{"formula": "In₂S₂Te", "sg": "I4₁md, #109", "xc": "DFT-HSE06", "directionally averaged hole effective mass (harmonic mean) [m₀]": 2.179}